InGaZnO4 in the amorphous phase, Ga atom (bonded to 4 O; 3.75 Å from the defect) at interstitial H (charge +1; as a hydroxyl; nearest metals Zn at 2.4 Å, In at 2.7 Å, In at 2.9 Å, Zn at 2.9 Å and In at 2.9 Å) by r2SCAN (remark: not checked against measurements; a learned potential made the glass; includes a lasting rearrangement of the glass; without the cell's charged background, about 0.2 eV higher per unit of positive charge; with the core hole its sign may differ) => Ga 1s XPS binding energy shift (initial-state approximation) referenced to the mean of all Ga sites in the defect-free film -0.39 eV, Ga 1s binding energy shift without final-state effects, relative to the same atom in the absence of the defect -0.04 eV